Simulation summary

We ran RPBE-D3//r²SCAN+rVV10 on GaEt3 adsorbed on fluorinated bixbyite In2O3(111), with 10.1 F per nm² (coverage 0.56 per nm², reacted: split into GaC4H10 (on F) and C2H5 (on O), 1 Ga-C bond opened) (remark: not checked against measurements; electrons probably enter the slab's conduction band, so it's sensitive to the cell and method; one of several forms of this termination; other products may be lower) and found that its adsorption energy with surface reaction, referenced to the gas-phase molecule (exothermic negative) is -2.30 eV.